* monoclinic HfO₂ in P2₁/c, N_O–Cuᵢ complex, charge +1, spin 1/2, on the O site with 3 Hf at a mean 2.08 Å, about C1 symmetry, nucleus: Hf with 6 O at 2.05 to 2.23 Å and 1 N at 2.14 Å, 2.9 Å from the atom with the most spin: DFT-HSE06 atomic spin population (Voronoi partitioning) -0.004 electrons, d-orbital spin population in the atom's PAW sphere -0.005 electrons
* 4H-SiC in P6₃mc, pair made of vanadium on the Si site and the C vacancy, 4H polytype, charge -2, spin 1/2, on the hexagonal site of C and the quasi-cubic site of Si, about Cs symmetry, nucleus: Si with 3 C at 1.91 to 1.92 Å and 1 V at 2.49 Å, 2.49 Å from the atom with the most spin: DFT-HSE06 atomic spin population (Voronoi partitioning) -0.069 electrons, s contribution to the site's PAW-sphere spin magnetisation -0.015 electrons, p contribution to the site's PAW-sphere spin magnetisation -0.033 electrons, d-orbital spin population in the atom's PAW sphere 0.002 electrons